Computed values

With DFT-r2SCAN, we obtain for MnNa₂Np₂S₆ (space group C2/m) a magnitude of ms(Mn) with SOC of 4.36 μ_B and a magnitude of ms(Np) with SOC of 2.75 μ_B.

Calculations on lithium metaplumbate (space group C2/c) with DFT-r2SCAN yield a dNN(Li–O) of 2.14 Å and a dNN(Pb–O) of 2.17 Å.

With DFT-HSE06, we obtain for Rb3GdBr6 (space group C2) a computed energy gap of 5.6 eV.

Calculations on BiCSc₂ (space group P6₃/mmc) with DFT-r2SCAN yield a CIELAB lightness L* of 76, a CIE a* of -1, a b* of 2 and a C*ab of 2.

With DFT-r2SCAN, we obtain for La5NiAg4 (space group P4/mmm) an unscreened Drude ħω_p of 4.38 eV, a minimum principal-axis bare plasma energy ħω_p,min of 3.91 eV, a lowest bulk plasmon energy of 10.77 eV, a localised surface plasmon Q factor (−ε1/ε2) for 633 nm light of 0.19, a solar absorptance of an opaque sample of 41 % and a light transmittance τv of a 10 nm layer of 32 %.

Calculations on La₆S₃Se₂Te (space group C2/m) with r2SCAN+rVV10 yield an elastic stiffness C46 of -14.3 GPa.

With DFT-r2SCAN, we obtain for InY₂Zn (space group P4/mmm) a hyperbolic bandwidth of 0.05 eV and a mean imaginary part of the interband dielectric function from 800 to 2500 nm of 18.

With DFT-HSE06, we obtain for BaSr2CrO5 (space group I4/mcm) a computed energy gap of 3.2 eV.

Calculations on La11Co5In (space group C2/m) with DFT-r2SCAN yield a dNN(La–Co) of 2.43 Å and a dNN(La–In) of 3.48 Å.

With DFT-r2SCAN, we obtain for Eu-151 Moessbauer spectrometry of B₂EuO₆Zr (space group R3̄) a Eu isomer shift δ (vs. EuF₃) of -14.0 mm/s, a Eu quadrupole coupling constant of -5.18 mm/s, a zz component of the Eu electric-field-gradient tensor in its principal axis system of -4.12 ×10²¹ V/m² and an asymmetry parameter of the electric field gradient at Eu of 0.00.

With DFT-r2SCAN, we obtain for AuCa₂Ga₅ (space group Cmcm) an elastic stiffness C44 of 33.0 GPa, an elastic stiffness C55 of 40.2 GPa and an elastic stiffness C66 of 30.8 GPa.

With r2SCAN+rVV10, we obtain for Cs₂S₂Te (space group Cmc2₁) a computed energy gap of 1.5 eV.